According to PBE+D3(BJ), a two-dimensional structure of Y$_{2}$Se$_{3}$ (yttrium(III) selenide) (space group R$\bar{3}$m) (2 layers) has a cleaving energy of 0.34 J/m2. At the PBE+D3(BJ) level, a two-dimensional structure of 2H-niobium disulfide (3 layers) shows a cleaving energy of 0.55 J/m2. According to LDA, a two-dimensional structure of ordered W$_{0.5}$Mo$_{0.5}$S$_{2}$ (space group Pmmn) (3 layers) has a cleaving energy of 0.29 J/m2. According to PBEsol+D3, a two-dimensional structure of CdCl$_{2}$ (cadmium chloride) (space group R$\bar{3}$m) (3 layers) has a cleaving energy of 0.30 J/m2. At the PBE+D3(BJ) level, a two-dimensional structure of WTe$_{2}$ (tungsten ditelluride) (space group Pmn2$_{1}$) (2 layers) shows a cleaving energy of 0.59 J/m2. At the PET-OMAD-S+D3(BJ) (machine-learned potential) level, a two-dimensional structure of ZrNCl (zirconium nitride chloride) (space group R$\bar{3}$m) (2 layers) shows a cleaving energy of 0.46 J/m2. At the rev-vdW-DF2 level, a sheet of W2S3Se (space group Cm) (2 layers) shows a cleaving energy of 0.45 J/m2. According to r²SCAN+rVV10, a two-dimensional structure of PtS$_{2}$ (platinum disulfide) (space group P$\bar{3}$m1) (3 layers) (remark: doubtful: it includes the strain energy of another functional's geometry) has a cleaving energy of 0.29 J/m2. According to PET-OMAD-S+D3(BJ) (machine-learned potential), a sheet of BiSbSeTe2 (space group R3m) (1 layer) has a cleaving energy of 0.71 J/m2. At the rev-vdW-DF2 level, a two-dimensional structure of ordered GeS$_{0.5}$Se$_{0.5}$ (space group Pmc2$_{1}$) (1 layer) shows a cleaving energy of 0.50 J/m2. According to PBE+D3(BJ), a two-dimensional structure of orthorhombic vanadium(V) oxide (space group Pmmn) (1 layer) has a cleaving energy of 0.41 J/m2. According to PBE+D3(BJ), a two-dimensional structure of ordered PtS$_{0.5}$Te$_{0.5}$ (space group R3m) (3 layers) has a cleaving energy of 0.98 J/m2. According to r²SCAN+D3(BJ), a two-dimensional structure of HgPbTe$_{2}$ (space group P3m1) (2 layers) has a cleaving energy of 0.26 J/m2. According to LDA, a two-dimensional structure of 2H-tungsten disulfide (2 layers) has a cleaving energy of 0.20 J/m2. According to rev-vdW-DF2, a sheet of alpha-GeSe (space group Pnma) (2 layers) (remark: doubtful) has a cleaving energy of 0.47 J/m2. At the vdW-DF-cx level, a two-dimensional structure of GeBi$_{2}$Te$_{4}$ (space group R$\bar{3}$m) (1 layer) shows a cleaving energy of 0.35 J/m2.